compound; space group; system; theory; result
Ag1 Cd2 Lu1 Te4; I-42m; temperature: 300, bands: hse06, carriers: electrons, doping: 19; AMSET (r²SCAN's bands fitted to HSE06's, with spin-orbit coupling); "mobility of electrons at 300 K by AMSET along the second-best axis 156 cm²/(V s); share of polar phonons in the pure crystal's scattering of electrons at 300 K 97 %; rate at which polar phonons scatter electrons in the pure crystal at 300 K 50.5 per ps; conductivity with 10¹⁹ electrons per cm³ at 300 K by AMSET 356 S/cm; Seebeck coefficient with 10¹⁹ electrons per cm³ at 300 K by AMSET -138 μV/K"
Ruddlesden-Popper Ba2PbO4; I4/mmm; temperature: 300, carriers: electrons, doping: 19; r2SCAN; "mobility of electrons at 300 K by AMSET along the second-best axis 30 cm²/(V s); share of polar phonons in the pure crystal's scattering of electrons at 300 K 99 %; mobility with 10¹⁹ electrons per cm³ at 300 K by AMSET 54 cm²/(V s); conductivity with 10¹⁹ electrons per cm³ at 300 K by AMSET 87 S/cm; peak figure of merit with electrons at 300 K for an assumed lattice 0.09; electrons' deformation potential 3.4 eV"
Lu1 O6 Sb1 Sn1; P312; temperature: 300, carriers: electrons, doping: 19; r2SCAN; "mobility of electrons at 300 K by AMSET along the second-best axis 91 cm²/(V s); share of polar phonons in the pure crystal's scattering of electrons at 300 K 97 %; mobility with 10¹⁹ electrons per cm³ at 300 K by AMSET 89 cm²/(V s); conductivity with 10¹⁹ electrons per cm³ at 300 K by AMSET 143 S/cm; peak figure of merit with electrons at 300 K for an assumed lattice 0.08; electrons' deformation potential 6.8 eV"
PbSb2O6-type CaSb2O6; P-31m; temperature: 300, carriers: electrons, doping: 19; r2SCAN; "mobility of electrons at 300 K by AMSET along the second-best axis 76 cm²/(V s); share of polar phonons in the pure crystal's scattering of electrons at 300 K 96 %; rate at which polar phonons scatter electrons in the pure crystal at 300 K 57.8 per ps; mobility with 10¹⁹ electrons per cm³ at 300 K by AMSET 64 cm²/(V s); conductivity with 10¹⁹ electrons per cm³ at 300 K by AMSET 102 S/cm; peak figure of merit with electrons at 300 K for an assumed lattice 0.09"
Ruddlesden-Popper Ba2SnO4; I4/mmm; temperature: 300, carriers: electrons, doping: 19; r2SCAN; "mobility of electrons at 300 K by AMSET along the second-best axis 53 cm²/(V s); share of polar phonons in the pure crystal's scattering of electrons at 300 K 98 %; mobility with 10¹⁹ electrons per cm³ at 300 K by AMSET 72 cm²/(V s); conductivity with 10¹⁹ electrons per cm³ at 300 K by AMSET 116 S/cm; peak figure of merit with electrons at 300 K for an assumed lattice 0.08; electrons' deformation potential 5.8 eV"
chalcopyrite zinc silicon nitride; -; temperature: 300, carriers: electrons, doping: 19; r2SCAN; "mobility of electrons at 300 K by AMSET along the second-best axis 427 cm²/(V s); conductivity with 10¹⁹ electrons per cm³ at 300 K by AMSET 250 S/cm; electrons' deformation potential 4.1 eV; electronic permittivity, as AMSET was given it 4.8"
ScRhTe; F-43m; temperature: 300, carriers: electrons, doping: 19; r2SCAN; "mobility of electrons at 300 K by AMSET along the second-best axis 118 cm²/(V s); conductivity with 10¹⁹ electrons per cm³ at 300 K by AMSET 182 S/cm; electrons' deformation potential 2.1 eV; electronic permittivity, as AMSET was given it 15.1; static permittivity, as AMSET was given it 20.3; polar phonon's effective energy 29 meV"